First-principles data

With r²SCAN, we obtain for Na2Mn5Sb4 in R-3m a density of 4.91 g/cm³, an energy above competing phases of 127 meV/atom and a cohesive energy of 2.83 eV/atom.

With GGA-PBE, we obtain for La2RhGe2 in C2/m a density of 7.14 g/cm³, an energy above competing phases of 6 meV/atom, a cohesive energy of 5.21 eV/atom and a states at Fermi level of 0.76 per eV per atom.

With r2SCAN+rVV10, we obtain for Be2SbO2 in P2_1/c a bulk modulus of 56 GPa.

Calculations on Ba4MnO5 in Immm with r2SCAN+U yield an energy of formation of -2.66 eV per atom.

With r2SCAN+rVV10, we obtain for Ca2Y2S5 in Cmc21 a net moment of 0.00 μB per atom.

Calculations on ZrCo2Be2 in C2/m with r²SCAN yield a density of 6.31 g/cm³, an energy above competing phases of 122 meV/atom, a cohesive energy of 4.71 eV/atom and a states at Fermi level of 0.38 per eV per atom.

Calculations on SrTa2O6 in P4/mmm with HSE yield a calculated band gap of 3.65 eV. As measured, SrTa2O6 (phase not stated) has a band gap of 4.4 eV (powder).

Calculations on Mg2PtSi in P6_3/mmc with GGA-PBE yield a density of 6.55 g/cm³, a cohesive energy of 3.88 eV/atom and a states at Fermi level of 0.24 per eV per atom.

With r2SCAN+rVV10, we obtain for Cs2LaAuCl6 in Fm-3m a net moment of 0.00 μB per atom.

With r2SCAN+U, we obtain for LiCrV6O8 in C2/m an energy of formation of -2.15 eV per atom.

Calculations on Tl4TbTe5 in P3m1 with r2SCAN+rVV10 (remark: 4f moments left out; the magnetic order is undecided) yield a net moment of 0.06 μB per atom.

Calculations on SrSnS2 in P21/c with r²SCAN yield an electronic permittivity by r2SCAN of 7.54.